Simulation summary

With HSE03, we obtain for the (11-20) surface of h-ScN (space group P63/mmc) (5.5 Å film) an ionization energy of 3.57 eV.
Calculations on Ni3Cl5Br (space group Cm) with TASK yield a magnetic moment per atom of 0.67 μB/atom.
With revPBE, we obtain for a (110)-oriented surface of B2 YAu (5.1 Å thick film) a vacuum work function of 3.14 eV.
With GFN1-xTB (tight binding), we obtain for Co2RuNi2Si10 (space group Imm2) an elastic Debye temperature θ_D of 300.1 K.
Calculations on Hf2Ta3C5 (space group R-3m) with r²SCAN yield a formation energy of -0.95 eV atom⁻¹.
With HSE06@PBE, we obtain for the (10-10) surface of wurtzite CdTe (space group P63mc) (3.9 Å film) an ionization energy of 5.68 eV. Measurements on CdTe (phase not stated) find an ionisation energy of 5.78 eV (photothreshold).
Calculations on the (11-20) surface of CdHgS2 (space group P3m1) (6.2 Å film) with MACE-MPA-0 (machine-learned potential) yield a surface energy γ of 0.24 J m-2.
With GGA-PBE, we obtain for a (11-20)-oriented surface of FeNiSe2 (space group P-3m1) (5.4 Å thick film) (remark: doubtful) a vacuum work function of 4.75 eV.
Calculations on a (001)-oriented surface of Mg4Sb2O (space group I4/mmm) (14.4 Å thick film) with HSEsol yield a calculated VBM–CBM gap of 0.36 eV.
With EAM (force field), we obtain for a (110)-oriented surface of B2 CoFe (15.8 Å thick film) a surface energy γ of 1.75 J m-2.
With MACE-MPA-0 (machine-learned potential), we obtain for B(Si) (site 2 of 2) in GeSi3O8 (space group Cmmm) (1 out of 6) a substitution energy of 3.84 eV.
Calculations on In5P3As2 (space group I-4m2) with GGA-PBE yield a formation energy of -0.24 eV atom⁻¹.
Calculations on a neutral O vacancy in NbO (space group Pm-3m) (24-atom cell) with r²SCAN yield an electronic DOS in a window of about ±0.4 eV centered on the Fermi energy of 0.384 states/eV per atom.
With PW91, we obtain for FeMo2 (space group P-3m1) a calculated VBM–CBM gap of 0.00 eV.
Calculations on titanium monoselenide (TiSe) (space group Pnma) with r²SCAN yield an electronic DOS in a window of about ±0.4 eV centered on the Fermi energy of 0.546 states/eV per atom.
Calculations on a two-dimensional structure of PbTiBr6 (space group R3) (layer number N = 1) with DFT-LDA yield an ionization energy of 6.78 eV.
With GGA-PBE, we obtain for a thin (10-11)-oriented layer of trinickel disulfide (Ni3S2) (thickness ~8 Å, Cr replacing the outermost Ni atoms) an avg. NN distance r_NN of 2.253 Å, a vertical distance between the top and bottom atoms of 6.435 Å and a substituent–host nearest-neighbor distance in the film of 2.280 Å.
With PET-OMat-S (machine-learned potential), we obtain for Ti(Mg) (q = 0) (next to 6 Mg) in SrMg4Ti (space group P-6m2) (36-atom supercell, referenced to the pure elements) a defect formation enthalpy ΔH_f of 1.39 eV.
With GGA-PBE, we obtain for V(Ge) (q = 0) (next to 1 Ge and 3 Sn) in Sn3Ge2Si (space group P3m1) (24 atoms/cell) an electronic DOS in a window of about ±0.4 eV centered on the Fermi energy of 0.292 states/eV per atom.
With RPBE, we obtain for PdNiGeSi (space group Pmn21) (remark: doubtful: it includes the strain energy of another functional's geometry) a formation energy of -0.37 eV atom⁻¹.
Calculations on ZrAsP (space group Pmc21) with GGA-PBE (remark: doubtful: it includes the strain energy of another functional's geometry) yield a mixing energy relative to ZrAs2 and ZrP2 in the Pnma structure of 27.07 meV/atom.
With GGA-PBEsol, we obtain for InAl3Ga2As6 (space group P3m1) a calculated VBM–CBM gap of 0.33 eV.
Calculations on the (010) surface of Ca4PAsI2 (space group C2/m) (6.5 Å film) with GGA-PBE yield an electron affinity (EA) of 2.83 eV.
With vdW-DF-cx, we obtain for H(i) (q = 0) in cubic scandium trifluoride (supercell of 32 atoms, under scandium-rich conditions) (remark: doubtful: it includes the strain energy of another functional's geometry) a defect formation enthalpy ΔH_f of 2.22 eV.
With GGA-PBEsol, we obtain for a thin (11-20)-oriented layer of gallium(III) phosphide (GaP) (~8 Å thick) an electron affinity (EA) of 3.88 eV.
Calculations on CoNiB2 (space group Amm2) with GGA-PBE yield a cell length a of 2.989 Å, a b of 2.922 Å, a unit-cell parameter c of 7.270 Å, a crystal density of 7.283 g/cm3, an avg. NN distance r_NN of 1.944 Å and a minimum interatomic distance of 1.806 Å.
With r²SCAN, we obtain for a (10-10)-oriented surface of In5GaN6 (space group P31m) (15.6 Å thick film) an electron affinity (EA) of 4.80 eV.
With GGA-PBEsol, we obtain for the (11-20) surface of Sn2CGe (space group P3m1) (5.9 Å film) (remark: doubtful: it includes the strain energy of another functional's geometry) a surface energy γ of 0.46 J m-2.
With PET-OMAD-S (machine-learned potential), we obtain for Ta2Nb13C6N9 (space group P1) (pair arrangement: intermediate) an E_int of the pair (< 0 for attraction) of -0.019 eV.
With HSE06@PBE, we obtain for CsRbLi4I6 (space group C2/m) a calculated VBM–CBM gap of 4.46 eV.
Calculations on a (100)-oriented surface of rutile iridium dioxide (4.5 Å thick film) with GGA-PBE yield a surface energy γ of 1.79 J m-2.
With PBE+D3(BJ), we obtain for CdBrCl (space group Pmm2) a mixing energy relative to CdCl2 and CdBr2 in the P-4m2 structure of 1.565 meV/atom.